Crystal & Symmetry & Case & Method & Remark & Result \\
\hline
Ca2CoPt3Si4 & P-4m2 & neutral Si vacancy (V_Si) (site 2 of 3), 30-atom cell & r2SCAN+rVV10 & - & density of states N(E) averaged over approximately E_F ± 0.4 eV 0.457 states/eV per atom; spin polarisation of the electronic states near the Fermi level 3.10 %; largest on-site spin moment 1.103 μ_B \\
Sc2Se3 & R-3 & neutral Sc vacancy (V_Sc) (site 2 of 3), 40-atom cell, Sc-rich & DFT-HSE06 & doubtful: it includes the strain energy of another functional's geometry & defect formation energy 8.9 eV \\
Pb6SSe3Te2 & Pmm2 & Au-on-Pb substitution (Au_Pb) (site 1 of 6), 1 in 24 & DFT-r2SCAN & - & a-axis length 4.423 Å; cell parameter along the b axis 6.220 Å; lattice constant c 13.27 Å; average distance from the dopant site to its 6 nearest neighbors 3.055 Å; atomic volume change ΔΩ/Ω_0 -1.553 % \\
Ca2HfThBr12 & Pmm2 & neutral Br vacancy (V_Br) (site 8 of 8), 32-atom cell & rVV10 & - & average nearest-neighbor outward relaxation at the defect site 0.022 Å; greatest distance moved by any host atom 0.595 Å \\
BaAgBiTe3 & P2_1/m & (010) face, 4.5 Å film & DFT-PBEsol & - & specific surface energy 0.4 J/m² \\
Mg2Cd2Te3S & Cm & - & DFT-PBEsol & - & hole eff. mass (directional harmonic avg.) 0.298 mₑ; Voigt–Reuss–Hill shear modulus 13.74 GPa; isotropic Young's modulus in the Voigt–Reuss–Hill (VRH) scheme 37.21 GPa; highest Gamma-point phonon wavenumber of the calculated cell 338.3 cm^-1; energy of mixing ΔE_mix (reference states: MgCdTe2 and MgCdS2, both in space group Cm) 22.32 meV atom⁻¹; Voigt-Reuss-Hill Poisson ratio ν_VRH 0.354 \\
Mo2CoNi3Si6 & Pm & - & SCAN+rVV10 & - & computed bandgap 0.0 eV \\
LaRh2CoB & P2/m & - & DFT-PBEsol & - & density of states N(E) averaged over approximately E_F ± 0.4 eV 0.612 states/eV per atom; spin polarisation of the electronic states near the Fermi level -49.05 %; largest on-site spin moment 0.693 μ_B \\
AlNbCN & P3m1 & B-on-C substitution (B_C), 1 in 9 & SevenNet-l3i5 (machine-learned potential) & - & substitutional energy 1.0 eV \\
In4Ga2TeSe5 & P3m1 & Ge substituting for Ga (next to 1 In and 3 Se), 1 in 6 & TASK & - & computed maximum bandgap in the neighbourhood of the Fermi energy 0.665 eV; computed highest occupied to lowest unoccupied eigenvalue gap 0.114 eV \\
TaMo3Se6Te2 & P1 & neutral native Mo interstitial (Mo_i), 24-atom cell & rVV10 & doubtful: the cells may differ in a second way, such as a distortion that only some of them made, so their differences needn't come from the stated change & density of states N(E) averaged over approximately E_F ± 0.4 eV 0.353 states/eV per atom \\
Pb7S2Te5 & P-1 & Sb-on-Pb substitution (Sb_Pb) (next to 6 Te), 1 in 14 & optB86b-vdW & - & computed maximum bandgap in the neighbourhood of the Fermi energy 0.585 eV; computed highest occupied to lowest unoccupied eigenvalue gap 0.000 eV \\
Cu2HgSiSeTe3 & Cm & (010) face, 8.5 Å film & DFT-r2SCAN & doubtful: the cells may differ in a second way, such as a distortion that only some of them made, so their differences needn't come from the stated change & conduction band minimum below the vacuum level 4.2 eV \\
Y2ZrZn3 & P-3m1 & neutral Zr antisite on the Y site (Zr_Y), 36-atom cell, from the pure elements & r2SCAN+SOC & - & defect formation energy 0.2 eV \\
SiGe & R3 & neutral Ge vacancy (site 1 of 4), 48-atom cell & DFT-r2SCAN & - & average nearest-neighbor outward relaxation at the defect site -0.260 Å; greatest distance moved by any host atom 0.289 Å \\
BaMg2Au & Cmcm & - & PET-OMAD-S (machine-learned potential) & - & formation energy from the elements -0.4 eV/atom \\